{"compound": "Hg2Sb4O5Br4", "space_group": "P2_1/c, No. 14", "method": "r²SCAN with independent particles and HSE06's gap, at 589 nm", "birefringence Δn at 589 nm for a photon energy below the direct gap": 0.319, "refractive index n at 589 nm (below the direct band gap)": 2.27}
{"compound": "monoclinic Cu2SiS3", "space_group": "Cc, No. 9", "method": "r²SCAN+rVV10 with independent particles and HSE06's gap, at 589 nm", "birefringence Δn at 589 nm for a photon energy below the direct gap": 0.099, "refractive index n at 589 nm (below the direct band gap)": 2.91}
{"compound": "antifluorite K2Se", "method": "r²SCAN with independent particles and HSE06's gap, at 589 nm", "birefringence Δn at 589 nm for a photon energy below the direct gap": 0.000, "refractive index n at 589 nm (below the direct band gap)": 1.89}
{"compound": "Sb2O3", "space_group": "Pccn, No. 56", "method": "r²SCAN with independent particles and HSE06's gap, at 589 nm", "birefringence Δn at 589 nm for a photon energy below the direct gap": 0.177, "refractive index n at 589 nm (below the direct band gap)": 2.25}
{"compound": "RbCu2TaS4", "space_group": "Ama2, No. 40", "method": "r²SCAN with independent particles and HSE06's gap, at 589 nm", "birefringence Δn at 589 nm for a photon energy below the direct gap": 0.131, "refractive index n at 589 nm (below the direct band gap)": 2.40}
{"compound": "Li2Ge3ON4", "space_group": "P2_1, No. 4", "method": "r²SCAN+rVV10 with independent particles and HSE06's gap, at 589 nm", "birefringence Δn at 589 nm for a photon energy below the direct gap": 0.026, "refractive index n at 589 nm (below the direct band gap)": 2.09}
{"compound": "HgTeO4", "space_group": "P2/c", "method": "r²SCAN+rVV10 with independent particles and HSE06's gap, at 589 nm", "birefringence Δn at 589 nm for a photon energy below the direct gap": 0.124, "refractive index n at 589 nm (below the direct band gap)": 2.13}
{"compound": "Cs2AgScCl6", "space_group": "Fm-3m, No. 225", "method": "r²SCAN+rVV10 with independent particles and HSE06's gap, at 589 nm", "birefringence Δn at 589 nm for a photon energy below the direct gap": 0.000, "refractive index n at 589 nm (below the direct band gap)": 1.83}